When Au4InPd7 in P-43m is calculated with OFR2 (remark: doubtful: the cell and its end members may not have kept one structure), the excess enthalpy over a mechanical mixture of Fm-3m AuIn2 and Fm-3m AuPd2 is -115.5 meV per atom.